DFT results

With r2SCAN, we obtain for Ir8Fe3 (space group C2/m) a bulk modulus B of 303 GPa.